bare Co(0001) slab, N atom (bonded to 2 N, and to Co of the surface) of intact adsorbed benzotriazole, coverage 1.19 per nm² by r²SCAN+rVV10 => shortest N-N bond distance 1.36 Å, upper end of the N–N bond-length range 1.40 Å, length of the N-Co bond to the substrate 2.09 Å, height along the surface normal, measured from the adsorbate-free slab's topmost heavy atom 2.1 Å
monoclinic YAl3N4 in Cm, Au-for-Y substitution, an ordered alloy by HSE06 => zero-phonon line for electron capture in charge state 0 2.16 eV, reorganisation energy λ for electron capture by a centre of charge 0 0.64 eV, mean phonon energy ħω for electron capture at q = 0 62 meV, classical nonradiative multiphonon (NMP) barrier for electron capture in charge state 0 0.90 eV, emission maximum assuming radiative electron capture by a center of charge 0 1.52 eV, emission linewidth at 300 K for electron capture by the 0 charge state 0.52 eV